DFT results

compound	symmetry	system	method	result
Y₅Ga₂Pb₁₃	P4/mmm	-	r2SCAN	calculated density 9.90 g/cm³; energy above the convex hull of competing phases 43 meV atom⁻¹; cohesive energy per atom 3.52 eV/atom; Fermi-level density of states 0.56 per eV per atom
Be15FeO16	Cm	-	r2SCAN+U	net magnetic moment μ 0.00 μB per atom
Fe₃CoSi₄(202̄1)	P3	-	PBEsol	surface energy σ 2.70 J m-2
ScNb₇Ni₂	P4/mmm	-	r2SCAN	calculated density 8.01 g/cm³; energy above the convex hull of competing phases 62 meV atom⁻¹; cohesive energy per atom 5.92 eV/atom; Fermi-level density of states 1.00 per eV per atom
NaRhGeO₄	P4₁22	-	r2SCAN	aa component of the lattice thermal conductivity tensor at 300 K (BTE with r2SCAN force constants) 17.24 W m⁻¹ K⁻¹; lattice contribution to the thermal conductivity along b at 300 K (Boltzmann transport, r2SCAN meta-GGA) 17.24 W m⁻¹ K⁻¹; κL along c at 300 K (r2SCAN-BTE) 18.38 W m⁻¹ K⁻¹; MFP below which phonons contribute 50% of κ_lat at 300 K (r²SCAN, BTE) 113.8 nm; average lattice thermal conductivity κL at 300 K without isotope scattering (Boltzmann transport equation, r2SCAN) 17.85 W m⁻¹ K⁻¹; four-phonon contribution to the total scattering rate of heat-carrying phonons at 300 K (BTE, r2SCAN) 2.7 %
MoRe₅B₂	Amm2	-	time-dependent r2SCAN	main peak position of the TDDFT energy-loss function 28.3 eV
Ca₃Mg₆Sn₂Si₃	P6₃/m	start: r²SCAN	G0W0 from r2SCAN	minimum direct gap from r²SCAN-based G₀W₀ 0.54 eV; energy of the minimum direct gap above Eg in r²SCAN-based G₀W₀ 0.00 eV
palladinite (PdO)	-	(100)-oriented surface	r2SCAN	workfunction 5.62 eV